Computed values

When CuSnTa$_{2}$Se$_{4}$ (copper tin tantalum selenide) [R3m] is calculated with r2SCAN, the mass density is 8.52 g cm⁻³, the signed distance to the hull of all other phases (positive above) is 109 meV per atom, the cohesive energy is 4.74 eV atom⁻¹ and the N(E$_{F}$) is 0.17 per eV per atom.
When Na$_{2}$OHI [C2/c] is calculated with PBE, the calculated electronic band gap is 3.31 eV.
When Ba$_{3}$Lu$_{4}$O$_{9}$ (barium lutetium oxide) [R3] is calculated with r2SCAN, the ΔH$_{f}$ is -3.49 eV atom⁻¹.
We ran r2SCAN on La$_{5}$Cr$_{3}$Tc$_{3}$O$_{18}$ (lanthanum chromium technetium oxide) [P3] and found that its calculated electronic band gap is 1.50 eV.
When manganese(II) niobate [P-31m] is calculated with r2SCAN+U, the ΔH$_{f}$ is -2.78 eV atom⁻¹.
When PaMn$_{2}$P$_{2}$ (protactinium manganese phosphide) [Pnma] is calculated with PBE, the ΔH$_{f}$ is -0.81 eV atom⁻¹.
When α-thorium dicarbide is calculated with r2SCAN, the bulk modulus K is 123 GPa.
When Cs$_{2}$NaSb (cesium sodium antimonide) [Cmcm] is calculated with PBE, the ΔH$_{f}$ is -0.41 eV atom⁻¹.
We ran HSE06 on Li$_{3}$BiO$_{3}$ (lithium bismuth oxide) [R-3] and found that its calculated electronic band gap is 4.30 eV.
We ran r2SCAN+rVV10 on lepidocrocite-type vanadium(III) oxyhydroxide [Cmc2$_{1}$] and found that its ΔH$_{f}$ is -2.08 eV atom⁻¹.
When KLu3O5 [Cmcm] is calculated with PBE, the mass density is 7.99 g cm⁻³, the signed distance to the hull of all other phases (positive above) is 85 meV per atom and the cohesive energy is 6.31 eV atom⁻¹.
When RePd7 [Fm-3m] is calculated with r2SCAN, the bulk modulus K is 210 GPa.
We ran r2SCAN on Sr$_{4}$Ni$_{2}$O$_{11}$P$_{2}$ [R-3m] and found that its ΔH$_{f}$ is -2.65 eV atom⁻¹.
When Ag$_{3}$SCl [Pm-3m] is calculated with HSE06, the calculated electronic band gap is 2.35 eV.
When uranium dialuminide [P6$_{3}$/mmc] is calculated with r2SCAN, the mean atomic volume is 19.5 Å^3/atom.
We ran r2SCAN+rVV10 on CsCuCdS$_{2}$ (cesium copper cadmium sulfide) [Cmme] and found that its total magnetic moment per atom is 0.00 μB/atom.